Calculated properties

We ran DFT (r2SCAN) on the (110) Co3Be5 surface [Im-3m] and found that its r2SCAN molecular adsorption energy of H2O is -0.71 eV.
When the (110) Ga2GeTe surface [I-42d] is calculated with DFT (r2SCAN), the r2SCAN molecular adsorption energy of H2O is -0.75 eV.
We ran DFT (r2SCAN) on the (001) BaRuB surface [P4/nmm] and found that its r2SCAN molecular adsorption energy of H2O is -0.66 eV.
We ran DFT (r2SCAN) on the (010) VPd5 surface [Cmmm] and found that its r2SCAN molecular adsorption energy of H2O is -0.34 eV.
We ran DFT (r2SCAN) on the (101) YCoSn surface [Pnma] and found that its r2SCAN molecular adsorption energy of H2O is -0.93 eV.
We ran DFT (r2SCAN) on the (101) surface of La5Te5S2 [C2/m] and found that its r2SCAN molecular adsorption energy of H2O is -0.83 eV.
When the (0001) Pd12PtCu6 surface [R-3] is calculated with DFT (r2SCAN), the r2SCAN molecular adsorption energy of H2O is -0.45 eV.
When the (31-2) surface of Pb4InTe5 [C2/m] is calculated with DFT (r2SCAN), the r2SCAN molecular adsorption energy of H2O is -0.38 eV.
We ran DFT (r2SCAN) on the (110) PdTl2 surface [I4/mcm] and found that its r2SCAN molecular adsorption energy of H2O is -0.24 eV.
We ran DFT (r2SCAN) on the (130) Zr3SiN surface [Cmcm] and found that its r2SCAN molecular adsorption energy of H2O is -0.91 eV.
When the (20-1) Co3Sn4 surface [C2/m] is calculated with DFT (r2SCAN), the r2SCAN molecular adsorption energy of H2O is -0.51 eV.
When the (10-10) Ta8Sn surface [R-3] is calculated with DFT (r2SCAN), the r2SCAN molecular adsorption energy of H2O is -0.95 eV.
We ran DFT (r2SCAN) on the (0001) surface of V2AlN [P63/mmc] and found that its r2SCAN molecular adsorption energy of H2O is -0.74 eV.
We ran DFT (r2SCAN) on the (10-10) surface of Cu54Au11 [P-6] and found that its r2SCAN molecular adsorption energy of H2O is -0.50 eV.
We ran DFT (r2SCAN) on the (111) UNi4Pt surface [F-43m] and found that its r2SCAN molecular adsorption energy of H2O is -0.76 eV.
We ran DFT (r2SCAN) on the (01-11) Ti2W surface [P-3m1] and found that its r2SCAN molecular adsorption energy of H2O is -0.94 eV.